W2ZrS5Se (Cm, no. 8) was studied in LAK, where its calculated band gap equals 0.00 eV.